Simulation summary

Ti4Al2CN [P-3m1], -1% uniaxial strain along [1-100]
functional: DFT (PBEsol)
volume per atom: 13.2 Å³/atom

Sb4S3Te3 [C2/m], at 3 GPa
functional: PBE+D3(BJ)
volume per atom: 26.4 Å³/atom

ordered SrHf0.5Ti0.5O3 [Pmm2]
functional: r2SCAN meta-GGA
maximum first-shell Sr–neighbour separation r_max: 2.998 Å

ScN [P63/mmc], at 10 GPa
functional: GW (G0W0 from PBE)
calculated lowest direct band-gap energy E_dir: 2.034 eV
expt.: ScN (rock-salt, Fm-3m) at ambient pressure: smallest direct gap = 2.1 eV

WMoNi2 [Pmm2], -0.8% biaxial strain in the (100) plane
functional: LAK
remark: doubtful
average v_F: 3.460 10⁵ m/s

NiSbTe4 [P2/m], +1.6% uniaxial strain along [100]
functional: DFT-LDA
volume per atom: 26.1 Å³/atom

InBPSb [R3m], at a pressure of 3 GPa
functional: optB88-vdW
C13: 41.27 GPa
C33: 187.5 GPa
C44: 34.00 GPa
Poisson's ratio (Hill): 0.268
polycrystalline longitudinal sound velocity: 5.157 km s⁻¹
isotropic aggregate V_S: 2.901 km s⁻¹

Ca4SnBi [P4mm], lattice fixed to that of Ca4AlBi
functional: r2SCAN+rVV10
electronic DOS in a window of about ±0.2 eV centered on the Fermi energy: 0.692 states/eV per atom

Mg4HfSnO8 [P2/m]
functional: MACE-MPA-0+D3(BJ) (machine-learned potential)
formation energy per atom: -2.85 eV per atom

HfTe5, 2D slab, in-plane ε_xx = ε_yy = -1.5%
functional: PET-MAD-S 1.6 (machine-learned potential)
ΔE vs. the undeformed cell: 3.940 meV atom⁻¹
avg. in-plane σ_2D (tension > 0): -0.922 N/m

NiCu [P-6m2]
functional: SCAN
formation energy per atom: 0.07 eV per atom

ScMnBO4 [Pmc2_1]
functional: PBE+U
formation energy per atom: -3.04 eV per atom